DFT results

Crystal; Case; Method; Remark; Energy of the conduction valley at K relative to the valley between Γ and K (undoped host) [eV]
2H-phase MoS2 (P63/mmc) with 2.08% Se-for-S substitution (dopant concentration 7.7×10²⁰ cm⁻³); bulk layered structure, periodically repeated neutral impurities, r2SCAN+rVV10 lattice of the pure host, spin-orbit coupling not included; TASK on r²SCAN+rVV10 geometries; not checked against measurements; -0.072